- InP (F-43m), ordered Cd-for-In substitution (1 per 8 In sites), neutral In7CdP8 cell of symmetry F-43m, in shear on (111) along [11-2], other stresses relaxed: HSE06 on r²SCAN geometries (remark: not checked against measurements; another distortion may set in much earlier; earlier instabilities weren't tested) τ_ideal (est. at r2SCAN γ_peak) 5.06 GPa